With r2SCAN+rVV10, we obtain for Ba2PtGeBN (Imm2) an atomic volume of 24 Å³/atom.
Calculations on CdGaAlSiP4 (I-4) with r2SCAN yield a K_0 of 86 GPa.
With r2SCAN, we obtain for Mg4Zn7Al10 (P-3) an atomic volume of 16 Å³/atom.
Calculations on a (0001) slab of Sc3Te4 (R-3m) with r2SCAN+rVV10 yield a surface energy of 0.2 J m-2.